DFT results

At the HSE12s level, PdCo2Ni (P3m1) shows a calculated E_gap of 0.0 eV.

At the HSE06 level, the (001) surface of Fe3N2 (Pnma) (22.0 Å film) shows a calculated E_gap of 0.0 eV.

At the M06-SX level, ZnAg2SiS2Te2 (Fmm2) shows a calculated E_gap of 0.8 eV.

According to r²SCAN+SOC, NbHf3CN2 (Imm2) has a calculated E_gap of 0.0 eV.

At the PBEsol level, a film, in (110) orientation, of Al4CoRh5 (thickness ≈ 8 Å, Ni substituted for the outermost Al) shows a calculated E_gap of 0.0 eV.

At the HSE06 level, the (10-11) surface of Ir4Ni (R-3m) (9.3 Å film) shows a calculated E_gap of 0.0 eV.

At the HSE06 level, Nb4GeSe8 (C2/m) shows a calculated E_gap of 0.0 eV.

According to SOGGA, the (100) surface of Ta2PtPd4 (C2/m) (4.4 Å film) has a calculated E_gap of 0.0 eV.

According to HSE06, Cu2ZnTiS4 (Pmn21) has a calculated E_gap of 2.0 eV.

At the HSE06 level, the (0 0 1) W6V5Ti surface (Immm) (film thickness 6.5 Å) shows a calculated E_gap of 0.0 eV.

At the PBEsol level, the (1 0 0) Cd3Mg2STe4 surface (Imm2) (film thickness 6.7 Å) shows a calculated E_gap of 2.0 eV.

At the r2SCAN level, Ru5Co3Ni2 (Amm2) shows a calculated E_gap of 0.0 eV.